Crystal, System, Theory, Remark, Result
amorphous HfO₂ with 6.7×10¹⁴ OH/cm², "reaction O-H* + HfCp(NMe2)3 → O-Hf(C5H5)(NMe2)2* + HNMe2 (HfCp(NMe2)3 = (cyclopentadienyl)tris(dimethylamido)hafnium) at a full inhibitor layer of benzenethiol (bound by PhSH + OH* → C6H5S* + H2O; 4.2 per nm²), less one molecule per cell,, 1.19 nm² cell, gas at 10 Pa", transition-state theory on r²SCAN+rVV10, "not checked against measurements; a surface atom is drawn up, over an unknown barrier; from a constrained structure, not a true saddle; one patch of a glass that a learned potential made; the true top may be higher; with estimated vibrations", Arrhenius activation energy of the reaction from the adsorbed state (250 °C) 0.87 eV; log10 of the prefactor of the reaction from the adsorbed state in s⁻¹ (250 °C) 8.1; log10 of the rate constant of the reaction from the adsorbed state in s⁻¹ (250 °C) -0.3; log10 of the reverse rate constant in s⁻¹ (250 °C) 6.7; log10 of the reaction probability per collision (250 °C) -11.8
amorphous Ta2O5 with 4.7 OH per nm², "reaction C4H10O3P* + H2 → BuPO3H2 + H* at a full inhibitor layer of butylphosphonic acid (bound by BuPO3H2 + OH* → PC4H10O3* + H2O; 4.7 per nm²), 1.27 nm² cell, gas at 10 Pa", transition-state theory on ωB97M-V//r²SCAN+rVV10, r2SCAN+rVV10 missed its lab check on layers' densities and losses; one patch of a glass that a learned potential made; the reference surface relaxed to a lower form; the slab has a lower form, Arrhenius activation energy of the reaction from the adsorbed state (250 °C) 1.10 eV; log10 of the rate constant of the reaction from the adsorbed state in s⁻¹ (250 °C) 0.7; log10 of the reverse rate constant in s⁻¹ (250 °C) 12.0; Arrhenius activation energy of desorption of the gaseous product (250 °C) 1.99 eV; log10 of the rate constant of desorption of the gaseous product in s⁻¹ (250 °C) 2.2; log10 of the reaction probability per collision (250 °C) -21.5
amorphous SiO₂ with 4.1×10¹⁴ OH/cm², "reaction O-H* + MoCl5 → O-MoCl4* + HCl at a full inhibitor layer of tris(dimethylamino)(methyl)silane (bound by SiMe(NMe2)3 + H* → SiC5H15N2* + C2H7N; 1.4 per nm²), 1.45 nm² cell, gas at 10 Pa", transition-state theory on rev-vdW-DF2//r²SCAN+rVV10, "not checked against measurements; from a constrained structure, not a true saddle; one patch of a glass that a learned potential made; the adsorbed precursor is ionized, so this holds only at about one per cell; the slab has a lower form; with estimated vibrations", Arrhenius activation energy of the reaction from the adsorbed state (400 °C) 0.64 eV; log10 of the rate constant of the reaction from the adsorbed state in s⁻¹ (400 °C) 7.4
bare TiN(100) surface, "reaction hexyne → C6H9* + H* (by C-H scission, on the surface's metal atoms; hexyne = 3-hexyne), 1.16 nm² cell, gas at 10 Pa", transition-state theory on rev-vdW-DF2//r²SCAN+rVV10, this method missed its lab check on sticking probabilities, Arrhenius activation energy of the reaction from the adsorbed state (250 °C) 1.07 eV; log10 of the rate constant of the reaction from the adsorbed state in s⁻¹ (250 °C) 3.3; log10 of the reverse rate constant in s⁻¹ (250 °C) 4.5; log10 of the reaction probability per collision (250 °C) -7.8
clean ruthenium (0001) surface, "reaction [C2H3O2]* + HfCpCl3 → Cl* + [C2H3O2]Hf(C5H5)Cl2* (HfCpCl3 = trichloro(cyclopentadienyl)hafnium) at a full inhibitor layer of acetic acid (bound by AcOH → C2H3O2* + ½ H2; 7.6 per nm²), less one molecule per cell,, 1.57 nm² cell, gas at 10 Pa", transition-state theory on rev-vdW-DF2//r²SCAN+rVV10, not checked against measurements; with estimated vibrations, Arrhenius activation energy of the reaction from the adsorbed state (250 °C) 0.97 eV; log10 of the rate constant of the reaction from the adsorbed state in s⁻¹ (250 °C) 2.4; log10 of the reverse rate constant in s⁻¹ (250 °C) -4.4; log10 of the reaction probability per collision (250 °C) -13.2
a-Si₃N₄ with 4.3 NH₂/nm² and 4.3 NH/nm², "reaction N-H* + MoO2(acac)2 → N-MoO2(acac)* + Hacac (MoO2(acac)2 = bis(acetylacetonato)dioxomolybdenum) at a full inhibitor layer of acetylacetone (enol) (bound by Hacac + NH2* → C5H7O2* + NH3; 3.4 per nm²), 1.16 nm² cell, gas at 10 Pa", transition-state theory on r²SCAN+rVV10, "not checked against measurements; crowded by its periodic images; from a constrained structure, not a true saddle; its edge-sharing tetrahedra may be unusually reactive; one patch of a glass that a learned potential made; the slab has a lower form; with estimated vibrations", Arrhenius activation energy of the reaction from the adsorbed state (250 °C) 4.51 eV; log10 of the prefactor of the reaction from the adsorbed state in s⁻¹ (250 °C) 11.7; log10 of the rate constant of the reaction from the adsorbed state in s⁻¹ (250 °C) -31.8
clean (001) surface of C54-type TiSi₂, "reaction MoO2Cl2 → MoO2Cl* + Cl* at a full inhibitor layer of aniline (bound by aniline → C6H6N* + H*; 4.5 per nm²), 1.57 nm² cell, gas at 10 Pa", transition-state theory on r²SCAN+rVV10, "not checked against measurements; from a constrained structure, not a true saddle; the slab has a lower form; the top may be a constrained point on the way into the layer; with estimated vibrations", "Arrhenius activation energy of the reaction from the adsorbed state (400 °C) 0.73 eV; log10 of the prefactor of the reaction from the adsorbed state in s⁻¹ (400 °C) 12.2; log10 of the rate constant of the reaction from the adsorbed state in s⁻¹ (400 °C) 6.7; log10 of the forward rate per site in s⁻¹, ignoring the reverse reaction (400 °C) -3.9"
clean molybdenum (110) surface, "reaction Mo(cht)(CO)3 → Mo(cht)(CO)2* + CO* (Mo(cht)(CO)3 = tricarbonyl(cycloheptatriene)molybdenum) at a full inhibitor layer of butanethiol (bound by BuSH → C4H9S* + ½ H2; 5.9 per nm²), less one molecule per cell,, 1.54 nm² cell, gas at 10 Pa", transition-state theory on optB88-vdW//r²SCAN+rVV10, "not checked against measurements; a higher saddle may lie on the way; from a constrained structure, not a true saddle; other bonds change too; the inhibitors move aside, over an unknown barrier; the top may be a constrained point on the way into the layer; with estimated vibrations", Arrhenius activation energy of the reaction from the adsorbed state (250 °C) 2.60 eV; log10 of the rate constant of the reaction from the adsorbed state in s⁻¹ (250 °C) -14.8; log10 of the reaction probability per collision (250 °C) -25.1
bare W(110), "reaction HfCl4 → HfCl3* + Cl* at a full inhibitor layer of HCOOH (bound by HCOOH → CHO2* + ½ H2; 7.4 per nm²), less one molecule per cell,, 1.48 nm² cell, gas at 10 Pa", transition-state theory on r²SCAN+rVV10, not checked against measurements; with estimated vibrations, "Arrhenius activation energy of the reaction from the adsorbed state (250 °C) 1.15 eV; log10 of the prefactor of the reaction from the adsorbed state in s⁻¹ (250 °C) 13.1; log10 of the rate constant of the reaction from the adsorbed state in s⁻¹ (250 °C) 2.1; log10 of the reverse rate constant in s⁻¹ (250 °C) 11.8; log10 of the forward rate per site in s⁻¹, ignoring the reverse reaction (250 °C) 2.1"
amorphous Al₂O₃ with 7.2×10¹⁴ OH/cm², "reaction O-H* + MoCp2H2 → O-MoH2(C5H5)* + CpH (MoCp2H2 = bis(cyclopentadienyl)dihydridomolybdenum) at a full inhibitor layer of (dimethylamino)trimethylsilane (bound by SiMe3(NMe2) + H* → SiC3H9* + C2H7N; 2.7 per nm²), less one molecule per cell,, 1.11 nm² cell, gas at 10 Pa", transition-state theory on r²SCAN+rVV10, not checked against measurements; one patch of a glass that a learned potential made; the slab has a lower form; with estimated vibrations, Arrhenius activation energy of the reaction from the adsorbed state (250 °C) 2.15 eV; log10 of the prefactor of the reaction from the adsorbed state in s⁻¹ (250 °C) 12.3; log10 of the rate constant of the reaction from the adsorbed state in s⁻¹ (250 °C) -8.5; log10 of the reverse rate constant in s⁻¹ (250 °C) 5.9; log10 of the reaction probability per collision (250 °C) -18.1
hydroxylated m-ZrO₂(-111) with 4.5 × 10¹⁴ bridging OH/cm², "reaction O-H* + Zr(NMe2)4 → O-Zr(NMe2)3* + HNMe2 (Zr(NMe2)4 = tetrakis(dimethylamido)zirconium) at a full inhibitor layer of acetic acid (bound by AcOH + OH* → C2H3O2* + H2O; 4.5 per nm²), less one molecule per cell,, 1.33 nm² cell, gas at 10 Pa", transition-state theory on optB88-vdW//r²SCAN+rVV10, not checked against measurements; an unconfirmed saddle; with estimated vibrations, Arrhenius activation energy of the reaction from the adsorbed state (250 °C) 0.03 eV; log10 of the rate constant of the reaction from the adsorbed state in s⁻¹ (250 °C) 12.8; log10 of the reverse rate constant in s⁻¹ (250 °C) 12.4; log10 of the reaction probability per collision (250 °C) 0.0
"Si(100)-(2×1), with one H on each dimer atom", "reaction Si-H* + MoCl5 → Si-MoCl4* + HCl, 1.18 nm² cell, gas at 10 Pa", transition-state theory on optB88-vdW//r²SCAN+rVV10, r2SCAN+rVV10 missed its lab check on sticking probabilities; with estimated vibrations, Arrhenius activation energy of the reaction from the adsorbed state (250 °C) 0.79 eV; log10 of the rate constant of the reaction from the adsorbed state in s⁻¹ (250 °C) 4.8; log10 of the reverse rate constant in s⁻¹ (250 °C) 8.1; log10 of the reaction probability per collision (250 °C) -4.1
clean copper (111) surface, "reaction HfCp(NMe2)3 → C11H22HfN3* + H* (by C-H scission; HfCp(NMe2)3 = (cyclopentadienyl)tris(dimethylamido)hafnium) at a full inhibitor layer of methanethiol (bound by MeSH → CH3S* + ½ H2; 6.1 per nm²), less one molecule per cell,, 1.48 nm² cell, gas at 10 Pa", transition-state theory on optB88-vdW//r²SCAN+rVV10, "not checked against measurements; an unconfirmed saddle; the inhibitors move aside, over an unknown barrier; with estimated vibrations", Arrhenius activation energy of the reaction from the adsorbed state (250 °C) 0.89 eV; log10 of the rate constant of the reaction from the adsorbed state in s⁻¹ (250 °C) 4.2; log10 of the reaction probability per collision (250 °C) -5.7